At the WC level, Ni3AgCoCuSn2 (Pm, no. 6) shows a density of states within about 0.4 eV of the Fermi level of 0.842 states/eV per atom, a spin polarisation near the Fermi level of -24.51 % and a largest spin moment on one atom of 0.768 μB.